Simulation summary

## overall reaction RuO₄ (g) → Ru (s) + 2 O₂ (g)
CCSD(T) with measured sublimation enthalpies results
reaction enthalpy at 298 K: 2.19 eV

## reaction Mo((CH3)3CN)2Cl2(g) + 1/2 CH3OH(g) → Mo(s) + 2 CH3C(CH3)NH(g) + C2H4(g) + 1/2 CO(g) + 2 HCl(g)
ωB97M-V with measured sublimation enthalpies results
remark: this method missed its lab check
reaction enthalpy at 298 K: 2.00 eV

## reaction Rh(acac)(CO)2(g) + 49/4 O3(g) → Rh(s) + 7 CO2(g) + 5/4 H2(g) + 49/4 O2(g) + 9/4 H2O(g), acac: acetylacetonate
ωB97M-V with measured sublimation enthalpies results
remark: this method missed its lab check
reaction enthalpy at 298 K: -50.39 eV

## reaction Ir(MeCp)(chd)(g) + 9/4 (CH3)3CNH2(g) → Ir(s) + 75/8 C2H4(g) + 9/4 HCN(g), chd: 1,3-cyclohexadiene
CCSD(T) with measured sublimation enthalpies results
reaction enthalpy at 298 K: 8.85 eV